DFT results

LaPd2BiAs (P4/nmm) was studied in r²SCAN, where its states at the Fermi level per eV per atom of its element (As 4p) equals 0.22. Within r²SCAN+rVV10, La6GeSb2Se3 (C2/m) is found to have a states at the Fermi level per eV per atom of its element (La 5d) of 0.52, a states at the Fermi level per eV per atom of its element (La 4f) of 0.081, a states at the Fermi level per eV per atom of its element (Ge 4s) of 0.001, a states at the Fermi level per eV per atom of its element (Ge 4p) of 0.12, a states at the Fermi level per eV per atom of its element (Sb 5s) of 0.001 and a states at the Fermi level per eV per atom of its element (Sb 5p) of 0.085. HfAuZn11 (C2/m) was studied in r²SCAN, where its states at the Fermi level per eV per atom of its element (Hf 5d) equals 0.89, its states at the Fermi level per eV per atom of its element (Au 5d) equals 0.044 and its states at the Fermi level per eV per atom of its element (Zn 3d) equals 0.006. Co1 Ga4 Ni2 Y1 (R-3m) was studied in r²SCAN, where its states at the Fermi level per eV per atom of its element (Y 4d) equals 0.59, its states at the Fermi level per eV per atom of its element (Co 3d) equals 0.67, its states at the Fermi level per eV per atom of its element (Ni 3d) equals 0.44, its states at the Fermi level per eV per atom of its element (Ga 4s) equals 0.029 and its states at the Fermi level per eV per atom of its element (Ga 4p) equals 0.24. Ni1 V3 Zr2 (P63/mmc) was studied in r²SCAN, where its states at the Fermi level per eV per atom of its element (Zr 4d) equals 0.63, its states at the Fermi level per eV per atom of its element (V 3d) equals 0.83 and its states at the Fermi level per eV per atom of its element (Ni 3d) equals 0.38. Sr2RhPdBi2 (Ibam) was studied in r²SCAN+rVV10, where its states at the Fermi level per eV per atom of its element (Sr 4d) equals 0.48, its states at the Fermi level per eV per atom of its element (Rh 4d) equals 1.24, its states at the Fermi level per eV per atom of its element (Pd 4d) equals 0.51, its states at the Fermi level per eV per atom of its element (Bi 6s) equals 0.057 and its states at the Fermi level per eV per atom of its element (Bi 6p) equals 0.73. Ni4 Ta1 Zn3 (P4/mmm) was studied in r²SCAN, where its states at the Fermi level per eV per atom of its element (Ta 5d) equals 0.90, its states at the Fermi level per eV per atom of its element (Ni 3d) equals 0.52 and its states at the Fermi level per eV per atom of its element (Zn 3d) equals 0.009. YPtAl4 (Cmcm) was studied in r²SCAN, where its states at the Fermi level per eV per atom of its element (Y 4d) equals 0.55, its states at the Fermi level per eV per atom of its element (Pt 5d) equals 0.14 and its states at the Fermi level per eV per atom of its element (Al 3p) equals 0.22. Al2 La1 (P63/mmc) was studied in r²SCAN, where its states at the Fermi level per eV per atom of its element (La 5d) equals 1.02, its states at the Fermi level per eV per atom of its element (La 4f) equals 0.13 and its states at the Fermi level per eV per atom of its element (Al 3p) equals 0.41. As4 Hf1 Ni3 Pd1 Ti2 (Pm) was studied in r²SCAN, where its states at the Fermi level per eV per atom of its element (Hf 5d) equals 0.20, its states at the Fermi level per eV per atom of its element (Ti 3d) equals 0.42, its states at the Fermi level per eV per atom of its element (Ni 3d) equals 0.17, its states at the Fermi level per eV per atom of its element (Pd 4d) equals 0.073, its states at the Fermi level per eV per atom of its element (As 4s) equals 0.005 and its states at the Fermi level per eV per atom of its element (As 4p) equals 0.069. H1 N1 U1 (R-3m) was studied in r²SCAN, where its states at the Fermi level per eV per atom of its element (U 6d) equals 0.079, its states at the Fermi level per eV per atom of its element (U 5f) equals 1.19, its states at the Fermi level per eV per atom of its element (N 2p) equals 0.029 and its states at the Fermi level per eV per atom of its element (H 1s) equals 0.005. Fe3 Pt12 Zn1 (P4/mmm) was studied in r²SCAN, where its states at the Fermi level per eV per atom of its element (Fe 3d) equals 0.44, its states at the Fermi level per eV per atom of its element (Pt 5d) equals 0.78 and its states at the Fermi level per eV per atom of its element (Zn 3d) equals 0.009. Ti4Pd2N (Fd-3m) was studied in r²SCAN, where its states at the Fermi level per eV per atom of its element (Ti 3d) equals 1.24, its states at the Fermi level per eV per atom of its element (Pd 4d) equals 0.28 and its states at the Fermi level per eV per atom of its element (N 2p) equals 0.030. Fe2Pt5Ga (Pbam) was studied in r²SCAN, where its states at the Fermi level per eV per atom of its element (Fe 3d) equals 0.85, its states at the Fermi level per eV per atom of its element (Pt 5d) equals 0.24, its states at the Fermi level per eV per atom of its element (Ga 4s) equals 0.028 and its states at the Fermi level per eV per atom of its element (Ga 4p) equals 0.14. Mg6Ir5In (Cmmm) was studied in r²SCAN, where its states at the Fermi level per eV per atom of its element (Ir 5d) equals 0.38, its states at the Fermi level per eV per atom of its element (In 5s) equals 0.066 and its states at the Fermi level per eV per atom of its element (In 5p) equals 0.30. In3 Mg3 Pd1 (P63/mmc) was studied in r²SCAN, where its states at the Fermi level per eV per atom of its element (Pd 4d) equals 0.12, its states at the Fermi level per eV per atom of its element (In 5s) equals 0.10 and its states at the Fermi level per eV per atom of its element (In 5p) equals 0.39. Br12 Cs4 Pb3 Pu1 (C2/m) was studied in r²SCAN+U, where its states at the Fermi level per eV per atom of its element (Pb 6s) equals 0.001, its states at the Fermi level per eV per atom of its element (Pb 6p) equals 0.37, its states at the Fermi level per eV per atom of its element (Pu 6d) equals 0.015, its states at the Fermi level per eV per atom of its element (Pu 5f) equals 2.65 and its states at the Fermi level per eV per atom of its element (Br 4p) equals 0.012. Ag3 Ga2 In1 (Pmmn) was studied in r²SCAN, where its states at the Fermi level per eV per atom of its element (Ag 4d) equals 0.067, its states at the Fermi level per eV per atom of its element (In 5s) equals 0.078, its states at the Fermi level per eV per atom of its element (In 5p) equals 0.34, its states at the Fermi level per eV per atom of its element (Ga 4s) equals 0.10 and its states at the Fermi level per eV per atom of its element (Ga 4p) equals 0.38. Within r²SCAN, SrCuZn6 (P4/mmm) is found to have a states at the Fermi level per eV per atom of its element (Sr 4d) of 0.75, a states at the Fermi level per eV per atom of its element (Cu 3d) of 0.066 and a states at the Fermi level per eV per atom of its element (Zn 3d) of 0.007. Within r²SCAN, Si6 V1 W2 (C222) is found to have a states at the Fermi level per eV per atom of its element (V 3d) of 0.82, a states at the Fermi level per eV per atom of its element (W 5d) of 0.46 and a states at the Fermi level per eV per atom of its element (Si 3p) of 0.039. Within r²SCAN+rVV10, Co2 Nb1 Te3 (P21/m) is found to have a states at the Fermi level per eV per atom of its element (Co 3d) of 0.41, a states at the Fermi level per eV per atom of its element (Nb 4d) of 0.32, a states at the Fermi level per eV per atom of its element (Te 5s) of 0.004 and a states at the Fermi level per eV per atom of its element (Te 5p) of 0.13. Zr2Ru5ZnSi2 (P4/mbm) was studied in r²SCAN, where its states at the Fermi level per eV per atom of its element (Zr 4d) equals 0.46, its states at the Fermi level per eV per atom of its element (Ru 4d) equals 0.58, its states at the Fermi level per eV per atom of its element (Zn 3d) equals 0.041 and its states at the Fermi level per eV per atom of its element (Si 3p) equals 0.11. Within r²SCAN, Mn1 Sb2 Zr6 (P-62m) is found to have a states at the Fermi level per eV per atom of its element (Zr 4d) of 0.68, a states at the Fermi level per eV per atom of its element (Mn 3d) of 0.45, a states at the Fermi level per eV per atom of its element (Sb 5s) of 0.004 and a states at the Fermi level per eV per atom of its element (Sb 5p) of 0.060. Within r²SCAN, Al2 C1 O1 Ti4 (P-3m1) is found to have a states at the Fermi level per eV per atom of its element (Ti 3d) of 0.69, a states at the Fermi level per eV per atom of its element (Al 3p) of 0.085, a states at the Fermi level per eV per atom of its element (C 2p) of 0.026 and a states at the Fermi level per eV per atom of its element (O 2p) of 0.15. Al2 Ga2 Rh3 (R-3m) was studied in r²SCAN, where its states at the Fermi level per eV per atom of its element (Rh 4d) equals 0.59, its states at the Fermi level per eV per atom of its element (Ga 4s) equals 0.034, its states at the Fermi level per eV per atom of its element (Ga 4p) equals 0.37 and its states at the Fermi level per eV per atom of its element (Al 3p) equals 0.26. Al2 Ga5 V5 (C2/m) was studied in r²SCAN, where its states at the Fermi level per eV per atom of its element (V 3d) equals 0.62, its states at the Fermi level per eV per atom of its element (Ga 4s) equals 0.051, its states at the Fermi level per eV per atom of its element (Ga 4p) equals 0.15 and its states at the Fermi level per eV per atom of its element (Al 3p) equals 0.079. Ge1 Y1 Zn2 (P4/mmm) was studied in r²SCAN, where its states at the Fermi level per eV per atom of its element (Y 4d) equals 0.50, its states at the Fermi level per eV per atom of its element (Zn 3d) equals 0.006, its states at the Fermi level per eV per atom of its element (Ge 4s) equals 0.018 and its states at the Fermi level per eV per atom of its element (Ge 4p) equals 0.18. YPd2Zn3 (P6/mmm) was studied in r²SCAN, where its states at the Fermi level per eV per atom of its element (Y 4d) equals 1.19, its states at the Fermi level per eV per atom of its element (Pd 4d) equals 0.16 and its states at the Fermi level per eV per atom of its element (Zn 3d) equals 0.012. Sc2CuIn (P4/mmm) was studied in r²SCAN, where its states at the Fermi level per eV per atom of its element (Sc 3d) equals 0.91, its states at the Fermi level per eV per atom of its element (Cu 3d) equals 0.13, its states at the Fermi level per eV per atom of its element (In 5s) equals 0.019 and its states at the Fermi level per eV per atom of its element (In 5p) equals 0.26. Within r²SCAN, NbAu2Zn (P4/mmm) is found to have a states at the Fermi level per eV per atom of its element (Nb 4d) of 1.50, a states at the Fermi level per eV per atom of its element (Au 5d) of 0.16 and a states at the Fermi level per eV per atom of its element (Zn 3d) of 0.007. Ti2RuRh9 (P4/mmm) was studied in r²SCAN, where its states at the Fermi level per eV per atom of its element (Ti 3d) equals 0.36, its states at the Fermi level per eV per atom of its element (Ru 4d) equals 1.47 and its states at the Fermi level per eV per atom of its element (Rh 4d) equals 0.64. Ge2 Mg2 Ni1 (C2/m) was studied in r²SCAN, where its states at the Fermi level per eV per atom of its element (Ni 3d) equals 0.41, its states at the Fermi level per eV per atom of its element (Ge 4s) equals 0.032 and its states at the Fermi level per eV per atom of its element (Ge 4p) equals 0.39.